Simulation summary

formula, case, functional, remark, "infrared intensity (per cell, field normal to the surface) [km/mol]"
α-cristobalite SiO2(101) surface with 4.9 single silanol groups per nm², "band of the umbrella of CH3 bonded to Si (3 modes per cell) at the reacting site after the step O-H* + SiMe3(NMe2) → O-SiMe3* + HNMe2, simulation cell of 1.6 nm²", HSE06-D3(BJ), not checked against measurements; the product may have lower forms, 21